Simulation summary

formula  case  method  maximum PKA displacement at a recoil energy of 11.9 eV [Å]  maximum PKA displacement at a recoil energy of 13.1 eV [Å]  maximum PKA displacement at a recoil energy of 14.3 eV [Å]
SiO2  primary O recoil, α-quartz structure, PKA coordinated by 2 Si, 180-atom supercell, T = 0 K, recoil direction ~3° from [0001] and 68° from the direction to a bonded neighbor, impact parameter 1.2 Å to the O atom 3.0 Å ahead  r2SCAN molecular dynamics  1.93  2.24  3.46